Computed values

clean C54 TiSi2(001) surface, surface Si atom (bonded to 4 Ti and Si, and to C of the adsorbate; level with the adsorbate-free surface's top heavy atom) beside intact adsorbed CF, surface coverage 0.64 nm⁻² | r2SCAN+rVV10 (remark: the thin slab distorts; the surface is metastable, as it has a lower form; at best metastable, as a reacted form is lower) | shortest Si–Ti bond length 2.54 Å | longest Si–Ti bond 2.82 Å | interatomic distance between bonded Si atoms 2.58 Å | d(Si–C_ads) 1.86 Å